Computed values

[r2SCAN + spin-orbit coupling] NbOsTe4 [Pmn21], r2SCAN structure, axes a < b < c (remark: without dispersion, so weakly bound layers or chains may lie too far apart): average carrier speed at the Fermi level = 2.73 ×10⁵ m/s
[rev-vdW-DF2] SiBr₂I adsorbed on the (131) surface of C54-phase TiSi₂ with mixed Si/Ti termination (lattice parameters a < b < c) (remark: this method missed its lab check; some starts fell apart, so it may be short-lived): E_form using HBr, SiH₄, HI and H₂ gases as references = -4.86 eV
[HSE06 on r2SCAN+rVV10 geometries] wurtzite AlN with a V_Al–O_N pair at the 180° (112̄0) domain boundary, armchair polarity inversion boundary, defect pair with q = -2 at (0.333, 0.667, 0) and (-0.333, 0.333, 0) in nonpolar parent coordinates, areal pair density 1/(107 Å²) (remark: not checked against measurements; uncorrected for its images' field, which can attract the wall): defect–wall interaction energy, with attraction counted as positive = 0.401 eV, energy difference between the two domains (absolute value) = 0.000 eV
[B2GP-PLYP-D3(BJ)//ωB97X-D3(BJ)] the gas-phase ion-pair formation e⁻ + InH2(NEtMe) → InH(NEtMe)⁺ + H⁻ + e⁻ (remark: not checked against measurements): thermodynamic threshold (T = 0 K) = 8.63 eV
[HSE06] InN, tantalum incorporated on the indium sublattice (Ta_In): Ta–N nearest-neighbour bond length for charge +2 = 1.96 Å, off-center displacement of Ta (charge state +2) = 0.01 Å
[HSE06] α-Al₂O₃, palladium incorporated on the aluminum sublattice (Pd_Al), M_tot = 0 μ_B at q = +1, M_tot = 1 μ_B at q = 0 (remark: such values missed their lab check): lattice relaxation energy in charge state +1, starting from the relaxed structure of charge state 0 = 1.30 eV, Huang–Rhys factor S for relaxation in charge state +1 from the geometry of charge state 0 = 17, effective phonon frequency ħΩ for charge state +1 in the +1/0 configuration coordinate diagram = 67 meV, lattice relaxation energy in charge state 0, starting from the relaxed structure of charge state +1 = 1.42 eV, Huang–Rhys factor S for relaxation in charge state 0 from the geometry of charge state +1 = 19, effective phonon frequency ħΩ for charge state 0 in the +1/0 configuration coordinate diagram = 65 meV
[rev-vdW-DF2] Si(111):H with one H on every atop site, band of the C-H stretch of CH2 bonded to C and N (the higher in wavenumber of 2 such; 3 modes per cell) at the reacting site after the step Si-H* + Hf(NEtMe)4 → Si-Hf(NEtMe)3* + HNEtMe, lateral cell size 1.2 nm² (remark: the product may have lower forms): mean bond length ⟨r⟩ of the stretching bonds = 1.103 Å
[ωB97X-D3(BJ)] reactant-complex minimum on the gas-phase potential energy surface for the oxidative addition Ru(C₆H₆) + HCl → RuH(C₆H₆)Cl, in the S = 1 spin state: Hirshfeld fragment charge (first reactant) = -0.15 e, total spin population on the atoms of the first reactant = 1.93
[harmonic transition-state theory on RPBE//rev-vdW-DF2] MoI₂* → MoI* + I* on the Si-terminated tetragonal MoSi₂(112) surface: log10(k1/s⁻¹), forward step, T = 200 °C = 9.0, log10(k1/s⁻¹), forward step, T = 300 °C = 9.6, log10(k1/s⁻¹), forward step, T = 400 °C = 10.0, lg(k_rev/s⁻¹) at 300 °C, site-normalised, unit coverages = 9.2
[RPBE + harmonic transition-state theory on rescaled r2SCAN geometries and vibrations] W [Im3̄m], Pᵢ migration (remark: not checked against measurements; the barrier differs much at the rougher settings that chose the path; most of the impurity would be trapped at vacancies, so a measured diffusivity would be lower): log10 of the diffusion coefficient in m²/s at 100 °C = -11.7, log10 of the diffusion coefficient in m²/s at 400 °C = -9.7, log10 of the diffusion coefficient in m²/s at 800 °C = -8.8, diffusion Ea (local Arrhenius slope, 400 °C) = 0.32 eV, log₁₀ of the diffusivity prefactor in m²/s at 400 °C = -7.3
[PBEsol] Mo [Im3̄m], titanium replacing molybdenum at the pure edge (1/2)⟨111⟩ dislocation, b = 1/2⟨111⟩, line direction ⟨112⟩, slip plane (110), defect spacing of 7.7 Å along the line: nearest-neighbor distance of Ti at the dislocation core = 2.68 Å, Löwdin charge on Ti at the dislocation core = 0.34 e, lowest-energy site to core center distance = 1.7 Å, excess Voronoi volume of the lowest-energy site, evaluated in the undecorated dislocation core = 15.5 %
[LAK on r2SCAN geometries] amorphous In-Ga-Zn-O (In:Ga:Zn = 2:1:1), O atom (bonded to 3 In and 1 Zn; 2.75 Å from the defect) at interstitial H (charge -1; as H on metal; nearest metals Zn at 1.6 Å, Ga at 1.8 Å, In at 3.0 Å, In at 3.2 Å and Zn at 3.3 Å) (remark: such values missed their lab check; a learned potential made the glass; usually not the lowest form at this charge): oxygen-17 quadrupolar coupling C_Q = 3.55 MHz
[LAK on r2SCAN geometries] a-In-Ga-O (cation ratio In:Ga = 1:1), O atom (neighbours Ga at 1.86 Å (which has 3 O), In at 2.21 Å (6 O), In at 2.21 Å (6 O), In at 2.40 Å (6 O); 3.1 Å from the defect) at an O vacancy (charge +1; the missing O was bonded to 1 In and 2 Ga; nearest metals Ga at 1.7 Å, In at 1.9 Å, Ga at 2.5 Å, Ga at 3.3 Å and In at 3.4 Å) (remark: a learned potential made the glass; this form is never the stable one in HSE06): s contribution to the local spin moment in the PAW sphere = 0.003 electrons, p contribution to the atom's net spin in its projector augmented-wave (PAW) sphere = 0.037 electrons
[ωB97M-V/SMD//B3LYP-D4] HCl-mediated Sc–O bond scission in the Sc₂O₃ model cluster Sc(OH)F(H₂O)-OSc(OH)₂(H₂O) in water, with 3 extra waters treated explicitly, 1 mol L⁻¹ preassembled etchant, metal first coordinates the incoming group (remark: this method missed its lab check; the metal has fewer neighbors than in many solids, so may react far more easily than its film; the metal may hold too few waters; ωB97M-V's barriers on metals are below measured ones; forms with a further bridge, which can be much lower, were left out): Δ‡G at 25 °C (greatest increase from the reactants or any preceding local minimum) = 61.1 kJ/mol, log10 of the pseudo-first-order Eyring rate constant per bond in s⁻¹ at 25 °C and 1 mol/L preassociated etchant = 2.1
[optB88-vdW//rev-vdW-DF2] AlH₂(N(CH₃)₃)/Co(0001) (remark: the same calculation in rev-vdW-DF2 missed its lab check): energy of formation from Al(s), CH₄(g), NH₃(g) and H₂(g) = 0.03 eV
[harmonic transition-state theory on r2SCAN+rVV10//rev-vdW-DF2] the reaction BOC(CH3)(CHC(CH3)(O))* → acac* + B* on Ir(211), acac: acetylacetonate (remark: the same calculation in rev-vdW-DF2 missed its lab check on barriers): log10(k1/s⁻¹), forward step, T = 200 °C = 1.3, log10(k1/s⁻¹), forward step, T = 300 °C = 3.4, log10(k1/s⁻¹), forward step, T = 400 °C = 4.9, lg(k_rev/s⁻¹) at 300 °C, site-normalised, unit coverages = 3.5
[PBEsol (partly with r2SCAN force constants) + T-matrix and Boltzmann transport] m-HfO₂, carbon incorporated on the hafnium sublattice (C_Hf), 1×10²⁰ cm⁻³ defects in the -4 charge state, C displaced on relaxation into an interstitial–vacancy-like pair, without phonon–carrier scattering (remark: the same calculation in r2SCAN missed its lab check on dopants that give free carriers; the defect's scattering is probably a little low; the host's anharmonic force constants fit less well than usual): defect contribution to the mean phonon scattering rate at 1.5 THz = 28 ns⁻¹, defect contribution to the mean phonon scattering rate at 2 THz = 100 ns⁻¹, defect contribution to the mean phonon scattering rate at 3 THz = 150 ns⁻¹, defect contribution to the mean phonon scattering rate at 4 THz = 140 ns⁻¹, defect contribution to the mean phonon scattering rate at 6 THz = 170 ns⁻¹, defect contribution to the mean phonon scattering rate at 8 THz = 180 ns⁻¹
[ωB97M-V//ωB97X-D3(BJ)] dissociation of gaseous SiOF⁺ into SiF and O⁺ (remark: not checked against measurements): dissociation energy at 0 K = 9.31 eV
[r2SCAN] N on O's site in amorphous In-Ga-Zn oxide (In:Ga:Zn = 2:1:2), charge -1, as a nitride ion, with N bonded to Ga at 1.93 Å, Zn at 1.95 Å, In at 2.15 Å, In at 2.17 Å (remark: a learned potential made the glass): highest local vibrational mode frequency of the defect (harmonic, frozen host) = 675 cm⁻¹, q_Bader of that N = -1.58 e
[rev-vdW-DF2 on r2SCAN+rVV10 geometries] one Ta atom on a free-standing h-BN monolayer with a four-atom vacancy (one B atom plus its three nearest neighbors removed) (remark: the same calculation in r2SCAN+rVV10 missed its lab check): E_bind at the most favourable binding site, free-atom reference, positive when bound = 4.10 eV, energy of the transition state for crossing the sheet, with the free atom as zero = -4.08 eV, energy change from an adatom on the pristine sheet to the most stable site = -3.44 eV, energy difference between the penetration transition state and an adatom on the pristine sheet, positive if the transition state is higher = -3.42 eV
[RPBE//rev-vdW-DF2] Zr(CH3)2 adsorbed on Si-terminated ZrSi2(021) (axes c < a < b) (remark: the same calculation in rev-vdW-DF2 missed its lab check): formation energy w.r.t. Zr(s) + CH₄(g) + H₂(g) = 0.73 eV
[ωB97M-V//ωB97X-D3(BJ)] gaseous Zn(SiCl3)Cl, name: chloro(trichlorosilyl)zinc: Zn 4s AO contribution to the excess-electron MO (optimized anion) = 43 %, Cl 3p AO contribution to the excess-electron MO (optimized anion) = 14 %, Si 3s AO contribution to the excess-electron MO (optimized anion) = 14 %, Si 3p AO contribution to the excess-electron MO (optimized anion) = 8 %, weight of the relaxed anion's excess-electron orbital outside the span of the occupied free-atom shells = 19 %, r.m.s. radius of the attached electron's orbital in the geometry-optimised anion = 2.3 Å
[RPBE//r2SCAN+rVV10] SiO₂(101) surface (α-cristobalite) bearing 4.9 OH/nm² as single silanols, reaction O-MoCl4* + H2O + H2O → O-MoCl3(OH)* + HCl + H2O (co-reactant's ligand exchange; following O-H* + MoCl5 → O-MoCl4* + HCl; the grafted Mo is bonded to one O of the surface), 1.63 nm² slab cell (remark: r2SCAN+rVV10 missed its lab check on barriers; the saddle may be that of another motion): forward barrier from an intermediate state = 0.78 eV, energy of the transition state above the separated reactants = 0.29 eV, reverse activation energy from an intermediate = 0.62 eV, overall activation energy, largest rise from any state to a later one, with desorption included = 0.84 eV
[r2SCAN+rVV10//rev-vdW-DF2] the reaction SiN(CH3)2* + H* → HN(CH3)2* + Si* on Si-terminated TiSi(210) (axes b < c < a) (remark: not checked against measurements): energy change of the surface reaction, each species adsorbed on its own = -0.06 eV